Simulation summary

According to r²SCAN+rVV10, monoclinic PdSn4Se3 (Pm) has an occupied Se 4p band centre relative to EF of -3.35 eV.

According to r²SCAN+rVV10, rhombohedral Y8GeP3Te3 (R-3m) has an occupied P 3p band centre relative to EF of -3.28 eV, an occupation n_5s per Te atom of 1.6, an occupied Te 5s band centre relative to EF of -12.35 eV, an occupation n_5p per Te atom of 4.5 and an occupied Te 5p band centre relative to EF of -3.97 eV.

At the r²SCAN+U+rVV10 level, triclinic Tl2MnI5 (P1) shows an occupied I 5p band centre relative to EF of -1.89 eV.

According to r²SCAN+U+rVV10, monoclinic Cs2TlCu2Cl6 (C2/m) has an occupied Cu 3d band centre relative to EF of -2.28 eV, an occupation n_3p per Cl atom of 5.6 and an occupied Cl 3p band centre relative to EF of -3.16 eV.